Relaxed structures from a DFT study of Mo at the coincidence interface of Cu(111) with Si-terminated 3C-SiC(111)

They can include metastable forms and reference structures, such as a clean host or a free molecule. Learned potentials proposed many of the starting structures, and made any amorphous part.

A periodic cell (C36Cu90MoSi36), relaxed in r2SCAN with the first 31 atoms held:
163
Lattice="8.8487 2.1895 0 -6.3205 6.5684 0 0 0 24.6907" pbc="T T T"
Si -6.311 6.565 21.035
Si -2.102 2.193 21.056
Si 0.854 2.906 21.062
Si 3.801 3.646 21.059
Si -4.214 4.379 21.062
Si -1.255 5.106 21.078
Si 1.691 5.828 21.056
Si -3.354 7.295 21.056
Si -0.404 8.031 21.062
C 4.23 1.941 21.624
C 2.111 4.128 21.624
C 5.064 4.869 21.624
C 1.278 1.195 21.674
C 7.186 2.686 21.674
C -0.829 3.401 21.689
C -2.945 5.589 21.689
C 0.008 6.327 21.689
C 2.941 7.057 21.674
Cu 1.317 2.078 23.549
Cu -1.25 2.238 23.498
Cu 6.401 2.279 23.549
Cu -0.014 4.308 23.487
Cu -2.566 4.429 23.487
Cu -3.741 6.535 23.498
Cu 1.226 6.544 23.498
Cu -6.311 6.565 23.499
Cu -1.185 6.579 23.487
Cu 3.686 6.581 23.549
Cu 3.895 2.175 23.578
Cu 2.481 4.3 23.578
Cu 5.029 4.463 23.578
Cu 0.029 1.43 0.907
Cu 2.59 1.437 0.909
Cu 5.136 1.437 0.901
Cu -1.242 3.63 0.88
Cu 1.292 3.598 0.905
Cu 3.836 3.627 0.921
Cu 6.357 3.641 0.91
Cu -5.006 5.832 0.9
Cu -2.47 5.834 0.877
Cu 0.053 5.793 0.881
Cu 2.564 5.796 0.911
Cu 5.089 5.843 0.91
Cu 1.323 7.993 0.9
Cu 1.349 0.686 2.97
Cu -2.448 2.881 2.969
Cu 0.073 2.873 2.965
Cu 2.609 2.872 2.978
Cu 5.144 2.876 2.975
Cu 7.667 2.874 2.971
Cu -3.705 5.078 2.963
Cu -1.182 5.064 2.955
Cu 1.345 5.056 2.967
Cu 3.875 5.07 2.981
Cu 0.096 7.248 2.962
Cu -2.431 7.257 2.959
Cu 2.616 7.255 2.965
Cu -1.144 2.127 5.035
Cu 1.383 2.119 5.03
Cu 3.918 2.125 5.028
Cu 6.442 2.124 5.032
Cu -2.407 4.316 5.032
Cu 0.12 4.311 5.034
Cu 2.649 4.306 5.031
Cu 5.173 4.317 5.034
Cu -6.199 6.504 5.029
Cu -3.658 6.512 5.024
Cu -1.132 6.506 5.027
Cu 1.395 6.494 5.027
Cu 3.919 6.512 5.029
Cu 0.16 1.374 7.089
Cu 2.703 1.38 7.1
Cu 5.216 1.381 7.11
Cu 1.431 3.546 7.102
Cu -1.107 3.564 7.099
Cu 3.952 3.554 7.112
Cu 6.466 3.566 7.096
Cu 0.166 5.75 7.097
Cu 2.697 5.739 7.085
Cu -4.885 5.766 7.075
Cu -2.353 5.765 7.094
Cu 5.212 5.753 7.099
Cu 1.419 7.937 7.077
Cu 1.466 0.641 9.134
Cu 7.772 2.816 9.117
Cu -3.586 5.015 9.128
Cu 1.466 4.977 9.14
Cu 2.735 7.19 9.104
Cu -2.342 2.822 9.162
Cu 0.189 2.805 9.159
Cu 2.747 2.8 9.225
Cu 5.253 2.816 9.217
Cu -1.059 4.995 9.163
Cu 3.994 4.993 9.168
Cu -2.313 7.2 9.201
Cu 0.202 7.18 9.154
Cu -6.111 6.459 11.134
Cu 6.608 2.012 11.216
Cu -1.08 2.063 11.226
Cu 1.535 6.405 11.161
Cu -3.618 6.452 11.197
Cu 4.054 6.474 11.173
Cu 1.433 2.106 11.271
Cu 0.237 4.221 11.274
Cu -2.292 4.29 11.26
Cu 2.779 4.295 11.281
Cu 5.346 4.301 11.322
Cu -1.012 6.35 11.275
Mo 4.074 2.026 11.564
Si 8.814 2.201 13.448
Si -1.283 5.116 13.438
Si 1.672 5.856 13.447
Si 2.883 0.724 13.462
Si 5.886 1.463 13.452
Si -2.123 2.21 13.451
Si 0.815 2.946 13.456
Si 3.758 3.716 13.479
Si -4.225 4.405 13.452
C 4.176 1.968 14.026
C 1.222 1.233 14.117
C 7.135 2.691 14.111
C -0.865 3.423 14.127
C 2.074 4.163 14.132
C 5.043 4.895 14.122
C -2.964 5.61 14.118
C -0.02 6.336 14.106
C 2.933 7.072 14.113
Si 1.24 1.227 16.005
Si 4.193 1.96 15.98
Si 7.149 2.685 16.001
Si -0.858 3.418 16.017
Si 2.089 4.156 16.018
Si 5.044 4.883 16.014
Si -2.965 5.606 16.008
Si -0.012 6.335 16.002
Si 2.938 7.067 16.003
C -0.439 1.712 16.635
C 2.516 2.442 16.616
C 5.459 3.169 16.614
C -2.541 3.907 16.645
C 0.405 4.635 16.644
C 3.359 5.366 16.639
C -4.648 6.095 16.631
C -1.699 6.831 16.616
C 1.252 7.551 16.628
Si -0.427 1.707 18.524
Si 2.528 2.435 18.525
Si 5.471 3.166 18.524
Si -2.534 3.901 18.539
Si 0.415 4.626 18.538
Si 3.366 5.359 18.532
Si -4.639 6.087 18.522
Si -1.687 6.822 18.528
Si 1.26 7.546 18.521
C -0.003 0.003 19.143
C 2.947 0.729 19.148
C -2.107 2.194 19.149
C 3.789 3.653 19.142
C 5.903 1.465 19.15
C 0.839 2.916 19.15
C -4.222 4.389 19.157
C -1.268 5.117 19.167
C 1.679 5.847 19.153

A periodic cell (C36Cu90MoSi36), relaxed in r2SCAN with the first 31 atoms held:
163
Lattice="8.8487 2.1895 0 -6.3205 6.5684 0 0 0 24.6907" pbc="T T T"
Si -6.311 6.565 21.035
Si -2.102 2.193 21.056
Si 0.854 2.906 21.062
Si 3.801 3.646 21.059
Si -4.214 4.379 21.062
Si -1.255 5.106 21.078
Si 1.691 5.828 21.056
Si -3.354 7.295 21.056
Si -0.404 8.031 21.062
C 4.23 1.941 21.624
C 2.111 4.128 21.624
C 5.064 4.869 21.624
C 1.278 1.195 21.674
C 7.186 2.686 21.674
C -0.829 3.401 21.689
C -2.945 5.589 21.689
C 0.008 6.327 21.689
C 2.941 7.057 21.674
Cu 1.317 2.078 23.549
Cu -1.25 2.238 23.498
Cu 6.401 2.279 23.549
Cu -0.014 4.308 23.487
Cu -2.566 4.429 23.487
Cu -3.741 6.535 23.498
Cu 1.226 6.544 23.498
Cu -6.311 6.565 23.499
Cu -1.185 6.579 23.487
Cu 3.686 6.581 23.549
Cu 3.895 2.175 23.578
Cu 2.481 4.3 23.578
Cu 5.029 4.463 23.578
Cu -0.005 1.372 0.902
Cu 2.561 1.379 0.91
Cu 5.1 1.382 0.902
Cu 1.261 3.54 0.902
Cu -1.273 3.573 0.882
Cu 3.805 3.569 0.918
Cu 6.321 3.585 0.918
Cu 0.022 5.736 0.871
Cu 2.538 5.741 0.915
Cu -5.039 5.774 0.908
Cu -2.501 5.776 0.884
Cu 5.057 5.789 0.912
Cu 1.291 7.936 0.899
Cu 1.289 0.578 2.971
Cu -2.511 2.774 2.975
Cu 0.01 2.757 2.963
Cu 2.548 2.762 2.978
Cu 5.078 2.766 2.981
Cu 7.604 2.76 2.971
Cu 1.281 4.946 2.962
Cu -3.769 4.968 2.976
Cu -1.242 4.955 2.953
Cu 3.815 4.957 2.979
Cu -2.495 7.145 2.969
Cu 0.029 7.137 2.954
Cu 2.552 7.144 2.972
Cu -1.239 1.957 5.036
Cu 1.293 1.959 5.033
Cu 3.82 1.96 5.038
Cu 6.345 1.958 5.029
Cu 0.025 4.139 5.025
Cu 2.552 4.148 5.027
Cu -2.496 4.158 5.04
Cu 5.082 4.153 5.042
Cu -3.752 6.349 5.04
Cu -1.224 6.335 5.03
Cu 1.294 6.334 5.021
Cu 3.821 6.341 5.031
Cu 2.562 8.534 5.029
Cu 0.042 1.158 7.102
Cu 2.566 1.164 7.127
Cu -1.225 3.335 7.112
Cu 1.3 3.327 7.104
Cu 3.812 3.343 7.109
Cu 6.349 3.349 7.096
Cu -5.009 5.545 7.082
Cu -2.481 5.546 7.115
Cu 0.044 5.516 7.085
Cu 2.563 5.526 7.082
Cu 5.089 5.543 7.098
Cu -1.232 7.726 7.099
Cu 1.304 7.728 7.066
Cu 7.612 2.552 9.126
Cu -3.732 4.741 9.15
Cu 1.318 4.702 9.145
Cu 0.058 6.91 9.115
Cu 2.578 6.918 9.098
Cu 1.317 0.342 9.178
Cu 0.055 2.518 9.216
Cu 5.084 2.561 9.15
Cu -1.208 4.722 9.164
Cu 3.824 4.737 9.16
Cu 6.346 4.742 9.165
Cu -2.472 6.936 9.2
Cu 2.557 2.525 9.259
Cu 1.358 6.1 11.147
Cu 2.488 8.279 11.139
Cu 6.33 1.728 11.152
Cu -1.302 1.769 11.236
Cu -1.16 6.094 11.222
Cu 3.877 6.175 11.202
Cu 3.892 1.739 11.343
Cu -2.444 3.926 11.293
Cu 0.081 3.937 11.26
Cu 2.622 3.962 11.334
Cu 5.076 3.961 11.278
Cu -3.685 6.04 11.277
Mo 1.28 1.595 11.559
Si -0.014 0.087 13.436
Si 5.9 1.517 13.448
Si -2.106 2.268 13.445
Si -4.195 4.444 13.435
Si -1.263 5.184 13.444
Si 2.97 0.807 13.466
Si 0.823 3.091 13.494
Si 3.802 3.716 13.472
Si 1.707 5.929 13.45
C 1.262 1.329 14.021
C 4.227 2.014 14.128
C 7.161 2.747 14.102
C -0.864 3.497 14.14
C 2.126 4.239 14.141
C 5.064 4.935 14.125
C -2.947 5.672 14.109
C 0.011 6.391 14.115
C 2.97 7.146 14.095
Si 1.269 1.288 15.975
Si 4.227 1.996 16.017
Si 7.166 2.727 15.996
Si -0.846 3.472 16.02
Si 2.12 4.205 16.024
Si 5.064 4.919 16.017
Si -2.942 5.654 16.006
Si 0.009 6.376 16.007
Si 2.959 7.116 15.992
C -0.413 1.756 16.609
C 2.533 2.484 16.619
C 5.488 3.213 16.638
C -2.528 3.951 16.646
C 0.428 4.674 16.646
C 3.382 5.416 16.641
C -4.631 6.152 16.605
C -1.675 6.859 16.64
C 1.274 7.593 16.624
Si -0.411 1.732 18.516
Si 2.535 2.458 18.527
Si 5.487 3.192 18.532
Si -2.524 3.927 18.54
Si 0.428 4.65 18.54
Si 3.378 5.386 18.533
Si -4.628 6.118 18.514
Si -1.673 6.839 18.537
Si 1.272 7.57 18.519
C 0.008 0.026 19.138
C 2.957 0.75 19.148
C -2.092 2.217 19.148
C 3.799 3.675 19.141
C 5.915 1.485 19.154
C 0.848 2.937 19.151
C -4.212 4.416 19.153
C -1.256 5.134 19.172
C 1.689 5.869 19.154

A periodic cell (C36Cu90MoSi36), relaxed in r2SCAN with the first 31 atoms held:
163
Lattice="8.8487 2.1895 0 -6.3205 6.5684 0 0 0 24.6907" pbc="T T T"
Si -6.311 6.565 21.035
Si -2.102 2.193 21.056
Si 0.854 2.906 21.062
Si 3.801 3.646 21.059
Si -4.214 4.379 21.062
Si -1.255 5.106 21.078
Si 1.691 5.828 21.056
Si -3.354 7.295 21.056
Si -0.404 8.031 21.062
C 4.23 1.941 21.624
C 2.111 4.128 21.624
C 5.064 4.869 21.624
C 1.278 1.195 21.674
C 7.186 2.686 21.674
C -0.829 3.401 21.689
C -2.945 5.589 21.689
C 0.008 6.327 21.689
C 2.941 7.057 21.674
Cu 1.317 2.078 23.549
Cu -1.25 2.238 23.498
Cu 6.401 2.279 23.549
Cu -0.014 4.308 23.487
Cu -2.566 4.429 23.487
Cu -3.741 6.535 23.498
Cu 1.226 6.544 23.498
Cu -6.311 6.565 23.499
Cu -1.185 6.579 23.487
Cu 3.686 6.581 23.549
Cu 3.895 2.175 23.578
Cu 2.481 4.3 23.578
Cu 5.029 4.463 23.578
Cu -0.092 1.374 0.898
Cu 2.473 1.376 0.915
Cu 5.013 1.377 0.904
Cu 1.179 3.543 0.899
Cu -1.361 3.573 0.878
Cu 3.719 3.574 0.922
Cu 6.233 3.586 0.916
Cu -0.061 5.737 0.874
Cu 2.449 5.746 0.907
Cu -5.125 5.777 0.911
Cu -2.586 5.776 0.886
Cu 4.967 5.791 0.913
Cu 1.201 7.938 0.906
Cu 1.114 0.583 2.977
Cu -0.154 2.762 2.96
Cu 2.381 2.764 2.982
Cu 4.912 2.768 2.974
Cu 7.437 2.765 2.97
Cu 1.115 4.948 2.962
Cu -3.937 4.973 2.98
Cu -1.409 4.953 2.953
Cu 3.643 4.965 2.98
Cu 6.168 4.964 2.973
Cu -2.666 7.147 2.972
Cu -0.141 7.136 2.957
Cu 2.384 7.147 2.969
Cu -1.487 1.968 5.03
Cu 1.047 1.969 5.042
Cu 3.58 1.965 5.038
Cu 6.102 1.96 5.021
Cu -0.218 4.144 5.028
Cu -2.746 4.156 5.04
Cu 2.305 4.156 5.034
Cu 4.825 4.16 5.031
Cu -1.478 6.332 5.027
Cu 1.042 6.337 5.02
Cu -4.007 6.356 5.045
Cu 3.569 6.352 5.039
Cu 2.309 8.532 5.032
Cu -0.291 1.169 7.086
Cu 2.246 1.177 7.118
Cu -1.553 3.349 7.114
Cu 0.973 3.351 7.127
Cu 3.49 3.357 7.105
Cu 6.022 3.358 7.068
Cu -2.814 5.538 7.114
Cu -0.29 5.514 7.098
Cu 2.219 5.538 7.102
Cu 4.754 5.551 7.099
Cu -1.547 7.717 7.085
Cu 0.971 7.719 7.072
Cu 3.501 7.743 7.095
Cu 0.923 0.38 9.144
Cu 4.702 2.545 9.124
Cu 7.22 2.54 9.094
Cu 5.931 4.747 9.137
Cu -0.346 6.892 9.127
Cu 2.161 6.935 9.143
Cu -0.363 2.532 9.197
Cu 2.174 2.569 9.214
Cu -1.63 4.714 9.211
Cu -4.169 4.763 9.163
Cu 3.408 4.765 9.158
Cu -2.869 6.937 9.168
Cu 0.876 4.702 9.251
Cu 5.918 1.707 11.132
Cu 4.568 3.917 11.181
Cu 7.051 3.888 11.152
Cu -1.661 6.138 11.227
Cu 2.138 8.388 11.16
Cu 0.885 1.697 11.3
Cu 3.404 1.735 11.264
Cu -3.075 3.96 11.25
Cu -4.175 6.15 11.276
Cu 0.885 6.148 11.264
Cu 3.341 6.184 11.278
Cu 2.127 3.948 11.394
Mo -0.544 3.813 11.565
Si 0.07 0.052 13.44
Si 3.005 0.783 13.45
Si 5.971 1.534 13.45
Si -2.036 2.272 13.433
Si -4.15 4.44 13.433
Si 0.957 2.982 13.492
Si 3.865 3.695 13.452
Si -1.21 5.264 13.489
Si 1.746 5.887 13.472
C -0.763 3.506 14.028
C 1.325 1.27 14.118
C 4.278 1.997 14.117
C 7.238 2.756 14.094
C 2.197 4.196 14.144
C 5.129 4.927 14.096
C -2.904 5.663 14.131
C 3.014 7.107 14.113
C 0.076 6.418 14.151
Si 1.315 1.262 16.009
Si 4.264 1.987 16.01
Si 7.216 2.729 15.992
Si -0.783 3.471 15.982
Si 2.172 4.179 16.028
Si 5.111 4.909 15.998
Si -2.905 5.649 16.016
Si 0.058 6.387 16.026
Si 3.002 7.098 16.008
C -0.375 1.763 16.608
C 2.577 2.47 16.641
C 5.529 3.205 16.628
C -2.472 3.938 16.615
C 0.474 4.669 16.628
C 3.428 5.397 16.639
C -4.591 6.127 16.636
C -1.636 6.854 16.646
C 1.32 7.598 16.637
Si -0.39 1.735 18.516
Si 2.563 2.453 18.535
Si 5.511 3.188 18.527
Si -2.493 3.918 18.529
Si 0.453 4.643 18.535
Si 3.406 5.376 18.533
Si -4.603 6.106 18.526
Si -1.65 6.837 18.54
Si 1.298 7.571 18.525
C 0.03 0.028 19.142
C -2.072 2.213 19.147
C 3.823 3.669 19.145
C 1.712 5.865 19.148
C 2.979 0.744 19.155
C 5.936 1.483 19.155
C 0.871 2.934 19.152
C -4.184 4.405 19.151
C -1.233 5.129 19.167

A periodic cell (C36Cu90MoSi36), relaxed in r2SCAN with the first 31 atoms held:
163
Lattice="8.8487 2.1895 0 -6.3205 6.5684 0 0 0 24.6907" pbc="T T T"
Si -6.311 6.565 21.035
Si -2.102 2.193 21.056
Si 0.854 2.906 21.062
Si 3.801 3.646 21.059
Si -4.214 4.379 21.062
Si -1.255 5.106 21.078
Si 1.691 5.828 21.056
Si -3.354 7.295 21.056
Si -0.404 8.031 21.062
C 4.23 1.941 21.624
C 2.111 4.128 21.624
C 5.064 4.869 21.624
C 1.278 1.195 21.674
C 7.186 2.686 21.674
C -0.829 3.401 21.689
C -2.945 5.589 21.689
C 0.008 6.327 21.689
C 2.941 7.057 21.674
Cu 1.317 2.078 23.549
Cu -1.25 2.238 23.498
Cu 6.401 2.279 23.549
Cu -0.014 4.308 23.487
Cu -2.566 4.429 23.487
Cu -3.741 6.535 23.498
Cu 1.226 6.544 23.498
Cu -6.311 6.565 23.499
Cu -1.185 6.579 23.487
Cu 3.686 6.581 23.549
Cu 3.895 2.175 23.578
Cu 2.481 4.3 23.578
Cu 5.029 4.463 23.578
Cu -0.012 1.455 0.894
Cu 2.558 1.46 0.908
Cu 5.099 1.456 0.901
Cu 1.255 3.62 0.901
Cu 3.801 3.647 0.92
Cu -1.279 3.65 0.874
Cu 6.318 3.663 0.908
Cu 0.018 5.815 0.873
Cu 2.529 5.819 0.908
Cu -5.039 5.858 0.893
Cu -2.504 5.856 0.873
Cu 5.05 5.867 0.901
Cu 1.287 8.01 0.894
Cu -1.25 5.109 2.939
Cu 1.272 0.74 2.951
Cu -2.525 2.926 2.957
Cu 0 2.916 2.955
Cu 2.542 2.916 2.974
Cu 5.074 2.921 2.973
Cu 7.594 2.91 2.951
Cu -3.775 5.123 2.953
Cu 1.278 5.099 2.958
Cu 3.802 5.112 2.974
Cu -2.504 7.303 2.957
Cu 0.025 7.289 2.954
Cu 2.554 7.301 2.951
Cu -1.26 2.178 4.999
Cu 1.273 2.194 5.022
Cu 3.813 2.192 5.032
Cu 6.338 2.182 5.021
Cu -2.514 4.382 5.009
Cu 0.015 4.376 5.012
Cu 2.545 4.373 5.032
Cu 5.067 4.38 5.031
Cu -6.303 6.569 5.008
Cu -3.779 6.585 4.999
Cu -1.242 6.569 5.01
Cu 1.298 6.564 5
Cu 3.816 6.572 5.02
Cu 0.005 1.454 7.058
Cu 2.545 1.478 7.079
Cu 5.083 1.457 7.094
Cu -1.255 3.627 7.058
Cu 1.277 3.643 7.095
Cu 3.811 3.647 7.118
Cu 6.322 3.638 7.08
Cu 0.042 5.841 7.058
Cu 2.564 5.828 7.079
Cu 5.073 5.844 7.095
Cu -5.036 5.851 7.057
Cu -2.524 5.856 7.056
Cu 1.293 8.019 7.058
Cu 1.287 0.73 9.108
Cu 7.601 2.923 9.11
Cu -3.812 5.119 9.149
Cu 0.046 7.327 9.15
Cu 2.545 7.293 9.108
Cu -2.547 2.887 9.155
Cu 0.03 2.881 9.15
Cu 2.55 2.93 9.193
Cu 5.065 2.916 9.194
Mo -1.246 5.109 9.165
Cu 1.329 5.092 9.154
Cu 3.82 5.1 9.193
Cu -2.518 7.347 9.153
Cu -6.303 6.568 11.123
Cu 6.349 2.149 11.23
Cu -1.31 2.172 11.189
Cu 1.242 2.2 11.228
Cu 1.331 6.522 11.188
Cu -3.758 6.635 11.187
Cu 3.841 6.598 11.227
Cu 0.028 4.336 11.289
Cu -2.551 4.395 11.289
Cu -1.212 6.599 11.288
Cu 3.801 2.201 11.373
Cu 2.561 4.383 11.371
Cu 5.072 4.367 11.375
Si 2.942 0.739 13.446
Si 0.845 2.944 13.45
Si 6.749 4.356 13.446
Si 1.714 5.843 13.445
Si 3.802 3.646 13.495
Si -4.176 4.369 13.451
Si -1.255 5.105 13.464
Si -6.311 6.565 13.45
Si -0.432 8.004 13.45
C 1.261 1.229 14.106
C 4.214 1.94 14.127
C 7.165 2.655 14.106
C -0.846 3.403 14.111
C 2.118 4.142 14.128
C 5.073 4.856 14.128
C -2.933 5.604 14.11
C 0.016 6.31 14.11
C 2.978 7.054 14.107
Si 1.269 1.221 15.999
Si 4.218 1.944 16.02
Si 7.168 2.665 15.999
Si -0.839 3.403 16.011
Si 2.12 4.137 16.02
Si 5.068 4.857 16.02
Si -2.937 5.597 16.01
Si 0.012 6.317 16.01
Si 2.967 7.052 15.999
C -0.418 1.698 16.626
C 2.533 2.43 16.64
C 5.489 3.155 16.64
C -2.521 3.893 16.64
C 0.428 4.616 16.64
C 3.383 5.352 16.64
C -4.625 6.085 16.626
C -1.672 6.808 16.64
C 1.278 7.534 16.626
Si -0.415 1.7 18.521
Si 2.537 2.428 18.533
Si 5.488 3.159 18.534
Si -2.521 3.893 18.538
Si 0.429 4.615 18.538
Si 3.379 5.35 18.534
Si -4.624 6.08 18.52
Si -1.672 6.809 18.538
Si 1.274 7.536 18.521
C 3.801 3.646 19.148
C -6.311 6.565 19.142
C -2.093 2.189 19.153
C 0.848 2.908 19.156
C -4.209 4.383 19.156
C -1.255 5.106 19.17
C 1.69 5.838 19.153
C -3.362 7.29 19.153
C -0.404 8.025 19.156

A periodic cell (C36Cu90MoSi36), relaxed in r2SCAN with the first 31 atoms held:
163
Lattice="8.8487 2.1895 0 -6.3205 6.5684 0 0 0 24.6907" pbc="T T T"
Si -6.311 6.565 21.035
Si -2.102 2.193 21.056
Si 0.854 2.906 21.062
Si 3.801 3.646 21.059
Si -4.214 4.379 21.062
Si -1.255 5.106 21.078
Si 1.691 5.828 21.056
Si -3.354 7.295 21.056
Si -0.404 8.031 21.062
C 4.23 1.941 21.624
C 2.111 4.128 21.624
C 5.064 4.869 21.624
C 1.278 1.195 21.674
C 7.186 2.686 21.674
C -0.829 3.401 21.689
C -2.945 5.589 21.689
C 0.008 6.327 21.689
C 2.941 7.057 21.674
Cu 1.317 2.078 23.549
Cu -1.25 2.238 23.498
Cu 6.401 2.279 23.549
Cu -0.014 4.308 23.487
Cu -2.566 4.429 23.487
Cu -3.741 6.535 23.498
Cu 1.226 6.544 23.498
Cu -6.311 6.565 23.499
Cu -1.185 6.579 23.487
Cu 3.686 6.581 23.549
Cu 3.895 2.175 23.578
Cu 2.481 4.3 23.578
Cu 5.029 4.463 23.578
Cu -0.005 1.454 0.899
Cu 2.56 1.46 0.906
Cu 5.102 1.459 0.902
Cu 1.258 3.621 0.899
Cu -1.272 3.653 0.871
Cu 3.807 3.65 0.916
Cu 6.323 3.664 0.907
Cu 0.022 5.816 0.875
Cu 2.532 5.821 0.906
Cu -5.04 5.857 0.898
Cu -2.502 5.858 0.871
Cu 5.052 5.865 0.897
Cu 1.29 8.015 0.897
Cu -3.771 5.119 2.947
Cu -1.248 5.115 2.939
Cu 1.284 0.733 2.96
Cu -2.51 2.931 2.95
Cu 0.009 2.918 2.954
Cu 2.548 2.919 2.964
Cu 5.082 2.921 2.968
Cu 7.601 2.919 2.961
Cu 1.279 5.103 2.957
Cu 3.812 5.116 2.968
Cu -2.498 7.301 2.956
Cu 0.032 7.293 2.957
Cu 2.55 7.301 2.961
Cu -1.241 2.198 5.017
Cu 1.288 2.192 5.009
Cu 3.824 2.192 5.013
Cu 6.349 2.192 5.024
Cu -2.504 4.388 5.014
Cu 0.016 4.383 5.012
Cu 2.553 4.375 5.013
Cu 5.088 4.389 5.009
Cu -6.294 6.571 5.014
Cu -3.76 6.566 5.005
Cu -1.234 6.573 5.023
Cu 1.291 6.562 5.022
Cu 3.815 6.57 5.017
Cu 0.031 1.463 7.06
Cu 2.565 1.453 7.061
Cu 5.092 1.473 7.091
Cu 1.285 3.648 7.074
Cu -1.247 3.661 7.083
Cu 3.843 3.656 7.074
Cu 6.357 3.663 7.074
Cu -5.028 5.833 7.057
Cu -2.493 5.843 7.084
Cu 0.025 5.842 7.088
Cu 2.557 5.819 7.08
Cu 5.083 5.849 7.082
Cu 1.299 8.023 7.066
Cu 1.288 0.714 9.107
Cu -0.022 2.904 9.133
Cu 7.618 2.916 9.106
Cu -3.749 5.152 9.139
Cu 0.053 7.3 9.145
Cu 2.565 7.29 9.11
Cu -2.529 2.948 9.154
Mo 2.583 2.916 9.211
Cu 5.138 2.948 9.179
Cu -1.229 5.102 9.177
Cu 1.269 5.114 9.156
Cu 3.833 5.157 9.172
Cu -2.429 7.29 9.158
Cu 0.026 0.011 11.127
Cu 6.35 2.134 11.216
Cu -1.325 2.166 11.193
Cu 1.179 2.219 11.248
Cu 1.352 6.548 11.189
Cu 3.883 6.629 11.22
Cu -3.756 6.677 11.181
Cu -2.507 4.423 11.278
Cu -0.001 4.367 11.27
Cu 5.072 4.381 11.347
Cu -1.198 6.553 11.278
Cu 3.858 2.185 11.418
Cu 2.559 4.435 11.357
Si -1.251 5.098 13.434
Si 1.711 5.847 13.44
Si -6.307 6.57 13.447
Si -0.426 8.003 13.442
Si 0.822 2.931 13.476
Si 3.801 3.657 13.496
Si -4.184 4.376 13.457
Si 6.744 4.362 13.451
Si -3.377 7.282 13.462
C 1.269 1.222 14.118
C 4.211 1.94 14.106
C 7.166 2.658 14.1
C -0.856 3.401 14.129
C 2.108 4.135 14.112
C 5.069 4.863 14.127
C -2.93 5.591 14.122
C 0.013 6.312 14.108
C 2.973 7.058 14.11
Si 1.271 1.217 16.009
Si 4.216 1.943 16.015
Si 7.169 2.666 15.997
Si -0.843 3.401 16.016
Si 2.113 4.135 16.016
Si 5.065 4.861 16.023
Si -2.938 5.592 16.013
Si 0.01 6.319 16.003
Si 2.964 7.055 16.001
C -0.418 1.696 16.63
C 2.534 2.431 16.637
C 5.487 3.155 16.633
C -2.524 3.891 16.649
C 0.425 4.617 16.638
C 3.378 5.351 16.635
C -4.625 6.082 16.632
C -1.674 6.809 16.637
C 1.275 7.535 16.627
Si -0.415 1.698 18.522
Si 2.537 2.428 18.534
Si 5.487 3.159 18.532
Si -2.523 3.892 18.542
Si 0.428 4.616 18.537
Si 3.377 5.349 18.532
Si -4.626 6.079 18.523
Si -1.673 6.81 18.536
Si 1.273 7.537 18.52
C 3.801 3.646 19.146
C -6.312 6.564 19.143
C -2.094 2.187 19.153
C 0.847 2.908 19.154
C -4.211 4.382 19.157
C -1.256 5.106 19.17
C 1.689 5.838 19.152
C -3.363 7.289 19.153
C -0.405 8.026 19.155
